{"formula": "Al-doped wurtzite Ga0.75Sc0.25N with Al on 25% of cation sites", "case": "σ = 0, Ga24Sc12Al12N48 SQS (one configuration), homogeneous P reversal, wurtzite → h-BN-like → inverted wurtzite", "xc": "HSE06 on r2SCAN+rVV10 geometries", "calculated band-gap energy (at the transition state) [eV]": 3.15}
{"formula": "a-InGaZnO4 model prepared by cooling at 270 K/ps", "case": "O atom (bonded to 2 Ga and 1 Zn; 2.39 Å from the defect) at an O vacancy (charge +2; the missing O was bonded to 2 In and 2 Zn; nearest metals In at 2.4 Å, Zn at 2.4 Å, In at 2.4 Å, Zn at 2.5 Å and Zn at 3.2 Å)", "xc": "LAK on r2SCAN geometries", "remark": "such values missed their lab check; a learned potential made the glass", "¹⁷O quadrupole coupling C_Q (eQV_zz/h) [MHz]": 4.19}